Calculated properties

Task: estimate the HSE06 result for a W interstitial defect in monoclinic hafnia (charge +1, spin 1/2, about C1 symmetry, nucleus: O with 1 W at 2.10 Å and 3 Hf at 2.10 to 2.19 Å, 2.1 Å from the atom with the most spin, mean of 2 alike).
Answer: a<sub>iso</sub>(¹⁷O) -0.48 MHz, ¹⁷O anisotropic HFCC A<sub>aniso</sub> (A∥ = A<sub>iso</sub> + 2A_aniso) -3.36 MHz, ¹⁷O quadrupolar coupling constant C<sub>Q</sub> -2.60 MHz, η<sub>Q</sub> 0.58, site spin magnetisation (Voronoi-cell integration) 0.028 electrons and l = 1 component of the spin population in the atom's PAW sphere 0.006 electrons

Task: estimate the PBEsol on HSE06 geometries result for Re on Si's site in alpha-quartz SiO2 (space group P3221) (charge -1, spin 2, about C2 symmetry, nucleus: O with 2 Si at 1.62 to 1.63 Å, 4.28 Å from the atom with the most spin, mean of 2 alike) (remark: the ground state is unsure).
Answer: a<sub>iso</sub>(¹⁷O) -0.98 MHz, ¹⁷O anisotropic HFCC A<sub>aniso</sub> (A∥ = A<sub>iso</sub> + 2A_aniso) -0.38 MHz, ¹⁷O quadrupolar coupling constant C<sub>Q</sub> -4.44 MHz and site spin magnetisation (Voronoi-cell integration) 0.008 electrons

Q: What does HSE06 give for the C–H complex (C<sub>Al</sub>–H<sub>i</sub>) in sapphire (aluminum oxide) (charge +1, spin 1/2, about C1 symmetry, nucleus: O with 4 Al at 1.84 to 1.97 Å, 2.55 Å from the atom with the most spin) (remark: this charge is never the stable one)?
A: The a<sub>iso</sub>(¹⁷O) is -8.61 MHz, the ¹⁷O anisotropic HFCC A<sub>aniso</sub> (A∥ = A<sub>iso</sub> + 2A_aniso) is -3.17 MHz, the ¹⁷O quadrupolar coupling constant C<sub>Q</sub> is 2.52 MHz, the η<sub>Q</sub> is 0.57, the site spin magnetisation (Voronoi-cell integration) is 0.020 electrons and the atomic s spin population ρ<sub>s</sub> (PAW sphere) is 0.001 electrons.